Quantum ESPRESSO (PBE, charged gate) run on H|Ge2|CH3 at +3% strain with 7.5×10¹² electrons per cm² finished: Stark shift of the band gap = -30 meV, gate voltage = 0.975 V, capacitance equivalent thickness = 2.19 nm